DFT results

Q: What does DFT-r2SCAN give for tetragonal VPt6Ga (No. 123)?
A: The largest sphere-integrated spin magnetisation is 1.37 Bohr magnetons.